Calculated properties

Crystal, Symmetry, Theory, Remark, Enthalpy of mixing ΔH_mix from the Pmm2 end members TiTaNi₂Al₄ and TiTaNi₂Si₄ [meV per atom]
orthorhombic TiTaNi₂AlSi₃, No. 25, MACE-MPA-0 (machine-learned potential), doubtful: the cell and its end members may not have kept one structure, -3.315